First-principles data

Compound, Space group, Case, Functional, Result
Hg2SSe, C2/m, -, HSE06 hybrid DFT, calculated minimum direct band gap 0.918 eV; hole conductivity effective mass (directional harmonic mean) 0.425 m_e
GaInO6Sc2, P-3m1, pressure: 3 GPa, HSE06 hybrid DFT, calculated minimum direct band gap 3.910 eV
layered antiperovskite Li7O2Br3, I4/mmm, -, HSE06 hybrid DFT, calculated minimum direct band gap 6.234 eV
K3NaO10Se4, Pm, -, DFT (PBEsol), calculated minimum direct band gap 1.837 eV